With PBEsol on HSE06 geometries, we obtain for an oxygen–hafnium divacancy in monoclinic HfO2 (space group P21/c) (charge -1, spin 1/2, on the O site with 3 Hf at a mean 2.08 Å, about C1 symmetry, nucleus: Hf with 7 O at 2.05 to 2.23 Å, 2.19 Å from the atom with the most spin) (remark: this charge is never the stable one) a net spin on the atom (in its Voronoi cell) of -0.011 electrons.
With DD-PBE0 on HSE06 geometries, we obtain for a pair made of a silicon vacancy and a chlorine atom occupying a carbon lattice site in 4H-SiC (4H polytype, charge 0, spin 1/2, on the hexagonal site of C and the quasi-cubic site of Si, about C1 symmetry, nucleus: Si with 4 C at 1.83 to 1.90 Å, 1.83 Å from the atom with the most spin) a net spin on the atom (in its Voronoi cell) of 0.008 electrons.
With r²SCAN on HSE06 geometries, we obtain for a pair made of cobalt in an interstitial position and substitutional germanium in Si (charge +1, spin 1, about C2v symmetry, nucleus: Si with 4 Si at 2.35 to 2.36 Å, 4.52 Å from the atom with the most spin, mean of 4 alike) a net spin on the atom (in its Voronoi cell) of 0.009 electrons.
Calculations on a vacancy of N next to a vacancy of Si in beta-Si3N4 (space group P63/m) (charge 0, spin 1/2, on the N site with 3 Si at a mean 1.73 Å, about Cs symmetry, nucleus: Si with 4 N at 1.62 to 1.78 Å, 3.39 Å from the atom with the most spin, mean of 2 alike) with PBEsol on HSE06 geometries yield a net spin on the atom (in its Voronoi cell) of 0.003 electrons.